Simulation summary

According to r²SCAN, NiCoF6 [R-3] has a mass density of 4.45 g/cm³, an energy relative to the most stable decomposition products of 7 meV atom⁻¹ and a cohesive energy of 3.88 eV atom⁻¹. At the r²SCAN level, Ca$_2$BC$_2$N$_2$(CN) [Cm, no. 8] shows a mass density of 1.99 g/cm³, an energy relative to the most stable decomposition products of 541 meV atom⁻¹ and a cohesive energy of 5.65 eV atom⁻¹. At the GGA-PBE level, Lu$_7$Ir$_2$S$_2$ [Imm2, no. 44] shows a mass density of 11.21 g/cm³, an energy relative to the most stable decomposition products of 16 meV atom⁻¹, a cohesive energy of 5.62 eV atom⁻¹ and a total density of states (TDOS) at E$_F$ of 0.47 per eV per atom. At the r²SCAN level, Ba$_2$ReMnH$_6$ [Fm$\bar{3}$m, no. 225] shows a mass density of 6.48 g/cm³, an energy relative to the most stable decomposition products of 256 meV atom⁻¹ and a cohesive energy of 3.09 eV atom⁻¹. At the GGA-PBE level, KBiHf$_2$O$_6$ [R3, no. 146] shows a mass density of 8.05 g/cm³, an energy relative to the most stable decomposition products of -3 meV atom⁻¹ and a cohesive energy of 6.12 eV atom⁻¹. According to r²SCAN+rVV10, Li$_8$Mn$_2$ON$_4$ [I4/m, no. 87] has a mass density of 3.02 g/cm³, an energy relative to the most stable decomposition products of 35 meV atom⁻¹ and a cohesive energy of 3.70 eV atom⁻¹. At the r²SCAN+U level, Ba$_3$CoO$_4$ [C2/c, no. 15] shows a mass density of 5.96 g/cm³. At the r²SCAN level, PtAu3 [R-3m] shows a mass density of 19.33 g/cm³, an energy relative to the most stable decomposition products of 10 meV atom⁻¹, a cohesive energy of 3.98 eV atom⁻¹ and a total density of states (TDOS) at E$_F$ of 0.37 per eV per atom.